First-principles data

TiSiO4 in Cmmm, (010) surface, 9.4 Å film by r2SCAN meta-GGA -> mean distance to the nearest neighbour 1.817 Å, distance between the film's outermost nuclei 8.615 Å, shortest distance between two atoms 1.707 Å
SiGe in Iba2, neutral Ge-on-Si antisite, 32-atom cell, Si-rich by GGA-PBEsol -> formation energy -0.30 eV
Sc₂ZrAs₂Se₂ in Pmmm, #47, S substitutional on Se (next to 2 Sc and 2 Zr), sublattice concentration 1/8 by GGA-PBE -> density of states within about 0.4 eV of the Fermi level 0.387 states/eV per atom
TiVCo2Si2 in Pmn21, (100) surface, 5.4 Å film by r2SCAN meta-GGA -> work function 4.75 eV
SrH₄O₃ in Pmc2₁, #26, ultrathin sheet, number of layers: 1 by PBE+D3(BJ) -> mean electron effective mass 0.68 electron masses
Cu₂Al₃ in C2/m, #12 by GGA-PBEsol -> shortest distance between two atoms 2.548 Å
ThNi₂B₂C in I4/mmm, #139, Co substitutional on Ni, sublattice concentration 1/10 by r2SCAN meta-GGA -> lattice constant a 3.684 Å, lattice constant c 10.10 Å, mean distance from the doped site to its 4 nearest neighbours 2.066 Å, change in volume per atom -0.200 %
Sn₂S₃Se in P1, #1 by DFT-LDA (remark: doubtful: it relaxed to a cell whose proportions differ from the given one's by over 8%) -> calculated band gap 1.38 eV